DFT results

An In atom (bonded to 5 O; 3.19 Å from the defect) at an O vacancy (charge 0; the missing O was bonded to 2 In and 1 Zn; nearest metals Zn at 1.7 Å, In at 1.7 Å, In at 2.1 Å, In at 3.2 Å and In at 3.4 Å) in amorphous In-Zn oxide (In:Zn = 1:1) was studied in HSE06 on r2SCAN geometries (remark: such values missed their lab check, which had only other elements; a learned potential made the glass), where its ¹¹⁵In C_Q equals 283 MHz.
An In atom (bonded to 5 O; 3.99 Å from the defect) at an O vacancy holding one H (charge +1; as H on metal; the missing O was bonded to 3 In; nearest metals In at 1.9 Å, In at 2.0 Å, In at 2.9 Å, In at 3.6 Å and In at 3.7 Å) in amorphous In2O3 was studied in DFT (r2SCAN) (remark: such values missed their lab check, which had only other elements; a learned potential made the glass), where its ¹¹⁵In C_Q equals 233 MHz and its EFG tensor asymmetry equals 0.87.
Within LAK on r2SCAN geometries, an In atom (bonded to 5 O; to 6 O without the defect; 3.91 Å from the defect) at an O vacancy holding one H (charge +1; as H on metal; the missing O was bonded to 2 Ga and 1 Zn; nearest metals Ga at 1.9 Å, Zn at 1.9 Å, Ga at 2.4 Å, Ga at 2.4 Å and Ga at 3.4 Å) in amorphous In-Ga-Zn oxide (In:Ga:Zn = 2:1:1) (remark: such values missed their lab check, which had only other elements; a learned potential made the glass) is found to have a ¹¹⁵In C_Q of 293 MHz.
Within LAK on r2SCAN geometries, an In atom (bonded to 6 O at 2.12 to 2.32 Å) in non-crystalline In-Ga oxide of metal composition In:Ga = 3:1 (defect-free, melt-quenched sample 2) (remark: such values missed their lab check, which had only other elements; a learned potential made the glass) is found to have a ¹¹⁵In C_Q of -194 MHz.
Within DFT (r2SCAN), an In atom (bonded to 5 O; to 6 O without the defect; 2.65 Å from the defect) at an O vacancy holding one H (charge -1; as H on metal; the missing O was bonded to 2 In and 1 Ga; nearest metals Ga at 1.7 Å, In at 2.6 Å, Ga at 3.2 Å, Zn at 3.3 Å and In at 3.5 Å) in amorphous InGaZnO4 of low density (4.75 g/cm³) (remark: such values missed their lab check, which had only other elements; a learned potential made the glass; it may ionize in a larger cell; metals trap two of the electrons, and in HSE06 such forms are almost never as stable as charge +1) is found to have a ¹¹⁵In C_Q of 342 MHz and an EFG tensor asymmetry of 0.36.
An In atom (bonded to 6 O; 3.76 Å from the defect) at an O vacancy holding two H (charge +2; as one H on metal and a hydroxyl; the missing O was bonded to 4 In and 1 Zn; nearest metals Zn at 2.0 Å, In at 2.3 Å, In at 2.6 Å, In at 2.7 Å and In at 2.8 Å) in non-crystalline In-Zn oxide of metal composition In:Zn = 5:1 was studied in DFT (r2SCAN) (remark: such values missed their lab check, which had only other elements; a learned potential made the glass), where its ¹¹⁵In C_Q equals 209 MHz and its EFG tensor asymmetry equals 0.64.
Within LAK on r2SCAN geometries, an In atom (bonded to 6 O; 3.77 Å from the defect) at an O vacancy (charge +2; the missing O was bonded to 2 In and 2 Zn; nearest metals In at 2.2 Å, In at 2.3 Å, Zn at 2.4 Å, Zn at 2.8 Å and Zn at 3.0 Å) in amorphous InGaZnO_x (In/Ga/Zn molar ratio 3/1/1) (remark: such values missed their lab check, which had only other elements; a learned potential made the glass) is found to have a ¹¹⁵In C_Q of -243 MHz.
An In atom (with a share of the trapped electrons; neighbours O at 2.15, 2.21, 2.24, 2.27 and 2.42 Å; nearest metal In at 3.20 Å; 1.81 Å from the defect) at an O vacancy (charge 0; the missing O was bonded to 3 In; nearest metals In at 1.8 Å, In at 1.8 Å, In at 3.0 Å, In at 3.2 Å and In at 3.5 Å) in amorphous InGaZnO_x (In/Ga/Zn molar ratio 10/1/1) was studied in LAK on r2SCAN geometries (remark: such values missed their lab check, which had only other elements; a learned potential made the glass), where its ¹¹⁵In C_Q equals -160 MHz and its EFG tensor asymmetry equals 0.14.
Within HSE06 on r2SCAN geometries, an In atom (bonded to 6 O; 3.86 Å from the defect) at an O vacancy holding two H (charge +2; as one H on metal and a hydroxyl; the missing O was bonded to 1 In, 1 Ga and 2 Zn; nearest metals Ga at 1.9 Å, Zn at 2.0 Å, Zn at 2.2 Å, In at 3.1 Å and Ga at 3.5 Å) in amorphous In-Ga-Zn oxide (In:Ga:Zn = 1:3:6) (remark: such values missed their lab check, which had only other elements; a learned potential made the glass; the sign means little, as η is near 1) is found to have a ¹¹⁵In C_Q of -178 MHz.
An In atom (bonded to 6 O at 2.12 to 2.33 Å) in amorphous In-Ga-Zn oxide (In:Ga:Zn = 1:1:4) (defect-free, quenched sample 2) was studied in r2SCAN with semicore states (remark: such values missed their lab check, which had only other elements; a learned potential made the glass), where its ¹¹⁵In C_Q equals -161 MHz.
An In atom (bonded to 5 O at 2.05 to 2.27 Å) in amorphous InGaZnO_x (In/Ga/Zn molar ratio 4/1/1) (defect-free, melt-quenched sample 3) was studied in r2SCAN with semicore states (remark: such values missed their lab check, which had only other elements; a learned potential made the glass), where its ¹¹⁵In C_Q equals -132 MHz.
An In atom (neighbours O at 2.06, 2.10, 2.12 and 2.15 Å; H at 1.88 Å; nearest metal Ga at 3.18 Å; 1.88 Å from the defect) at interstitial H (charge -1; as H on metal; nearest metals In at 1.9 Å, In at 1.9 Å, In at 2.8 Å, In at 3.0 Å and In at 3.3 Å) in non-crystalline In-Ga oxide of metal composition In:Ga = 2:1 was studied in LAK on r2SCAN geometries (remark: such values missed their lab check, which had only other elements; a learned potential made the glass; usually not the lowest form at this charge; includes a lasting rearrangement of the glass), where its ¹¹⁵In C_Q equals 189 MHz and its EFG tensor asymmetry equals 0.62.